Computed values

barium strontium tungsten selenide Ba$_2$SrWSe$_6$ (#12)
functional: SG4
remark: without LO-TO splitting
highest-frequency Γ mode without LO–TO splitting: 245 1/cm

Nb-Ru-Co compound NbRuCo$_4$ (#216)
functional: rMS-RPBEl
electronic DOS in a window of about ±0.2 eV centered on the Fermi energy: 0.952 states/eV per atom
spin polarisation of the electronic states near the Fermi level: -46.88 %
largest atomic spin magnetic moment: 1.684 Bohr magnetons

Cu7PtAu (Imm2)
functional: DFT (r2SCAN)
longest Au–X distance (X = first-shell neighbor): 2.723 Å

Ta5Co (P4/mmm)
functional: MACE-MPA-0 (machine-learned potential)
remark: without LO-TO splitting
highest-frequency Γ mode without LO–TO splitting: 163 1/cm

cobalt palladium nickel silicide CoPdNi$_2$Si$_4$ (#6), +3% biaxial strain in the (001) plane
functional: DFT (r2SCAN)
cell parameter a: 5.450 Å
lattice parameter b: 3.357 Å
cell parameter along the c axis: 5.653 Å
mass density: 6.343 g cm⁻³
mean NN distance: 2.301 Å
shortest center-to-vertex distance in the Si coordination polyhedron: 2.246 Å

HfZr$_4$C$_4$As (#139)
functional: DFT (r2SCAN)
heat of formation: -0.9 eV/atom

Ta-Cr compound Ta$_{11}$Cr (#65), +0.8% biaxial strain in the (001) plane
functional: DFT-PBEsol
electronic DOS in a window of about ±0.4 eV centered on the Fermi energy: 1.253 states/eV per atom
E$_{strain}$: 1.828 meV per atom
⟨σ$_∥$⟩ (tension positive): 2.019 GPa

C$_6$H$_2$Br$_4$ (#14)
functional: rVV10
mass density: 3.083 g cm⁻³
mean NN distance: 1.468 Å
cell parameter a: 6.328 Å
lattice parameter b: 10.76 Å
cell parameter along the c axis: 7.092 Å
lattice parameter β (conventional cell): 118.6 degrees

Mg2AsN3 (Cmc21)
functional: LAK
median optical transition energy: 9.087 eV

hafnium cobalt silicide HfCoSi (#62), +1.8% shear strain between [001] and [100]
functional: mBEEF
electronic DOS in a window of about ±0.4 eV centered on the Fermi energy: 0.646 states/eV per atom

Ta-Ru-Fe-Al compound TaRuFeAl (#216)
functional: MACE-MPA-0 (machine-learned potential)
polycrystalline longitudinal elastic wave velocity v$_l$: 6.317 km/s
transverse wave speed c$_T$ in a polycrystalline solid: 3.410 km/s
Debye temperature from elastic constants: 470.4 K

ordered Cd$_{0.25}$Hg$_{0.25}$Zn$_{0.5}$S (#40)
functional: PET-OMAD-S (machine-learned potential)
incompressibility: 67 GPa